Simulation summary

Formula & System & Theory & Remark & ΔE_ads relative to the clean surface (positive = weaker adsorption) [eV] \\
\hline
HF adsorbed on Rh(111) precovered with 11.9 F per nm² & 1.01 nm² cell & RPBE//rev-vdW-DF2 & the same calculation in rev-vdW-DF2 missed its lab check on clean surfaces; an adsorbed state may be short-lived; it binds differently on the clean surface & -0.03 \\
CHOH(ads) on (CH3)3CN-precovered Mo(321) with a (CH3)3CN areal density of 3.0 × 10^14 cm⁻² & A = 1.67 nm² & optB88-vdW//rev-vdW-DF2 & the same calculation in rev-vdW-DF2 missed its lab check on clean surfaces; the layer rearranges into a lower form than its reference; the search may have missed a lower arrangement of the layer; the clean surface's cell may differ in width & 0.30 \\
CH3O* on Ru(0001) with C5H5 preadsorbed at 1.9 nm⁻² & A = 1.59 nm² & r2SCAN+rVV10//rev-vdW-DF2 & the same calculation in rev-vdW-DF2 missed its lab check on clean surfaces; the clean surface's cell may differ in width & 0.12 \\